According to r2SCAN, the (100) surface of C49 TiSi2 [Cmcm] (7.0 Å film) has a surface energy of 2.12 J/m². At the RPBE level, the (100) surface of tetragonal MnMgGe [#129] (5.8 Å thick) (remark: doubtful: it includes the strain energy of another functional's geometry) shows a surface energy of 1.10 J/m². According to PBE, the (112̄0) surface of trigonal PtSeTe [#156] (5.9 Å thick) (remark: doubtful: it includes the strain energy of another functional's geometry) has a surface energy of 0.66 J/m². According to PBEsol, the (110) surface of cubic SrB₆ [#221] (14.7 Å thick) has a surface energy of 3.05 J/m². According to PET-OMat-S+D3(BJ) (machine-learned potential), the (100) surface of orthorhombic ordered In₀.₅Ga₀.₅N [#31] (5.1 Å thick) has a surface energy of 1.69 J/m². At the EAM (force field) level, the (110) surface of tetragonal Ni₂Fe [#139] (8.9 Å thick) shows a surface energy of 1.76 J/m². At the MEAM (force field) level, the (111) surface of cubic Fe [#225] (9.8 Å thick) shows a surface energy of 2.06 J/m². Experiment gives Fe (Im-3m) a mean surface energy of 2 J/m² (rounded value). According to PBEsol, the (110) surface of cubic CuZnNi₂ [#225] (8.0 Å thick) has a surface energy of 1.93 J/m². According to non-SCC DFTB (tight binding), the (0001) surface of β-Si₃N₄ (4.4 Å thick) has a surface energy of 1.64 J/m². Experiment gives Si3N4 (phase not stated) a mean surface energy of 1.8 J/m² (clean powder). According to PBEsol, the (001) surface of trirutile Ta₂MgO₆ (9.2 Å thick) has a surface energy of 2.14 J/m². At the PET-MAD-S 1.6 (machine-learned potential) level, the (10-10) surface of ZrTi [P-3m1] (5.3 Å film) shows a surface energy of 1.79 J/m². According to r2SCAN, the (110) surface of tetragonal TaZrC₂ [#123] (4.6 Å thick) (remark: doubtful: it includes the strain energy of another functional's geometry) has a surface energy of 1.75 J/m².